Computed values

formula; space group; method; result
LaTeCl; Pnma; r²SCAN+rVV10; "crystal density 5.92 g/cc; energy above the convex hull of competing phases -28 meV atom⁻¹; energy of cohesion 5.05 eV atom⁻¹"
SrSn2; Imma; r2SCAN; ΔEf -0.51 eV atom⁻¹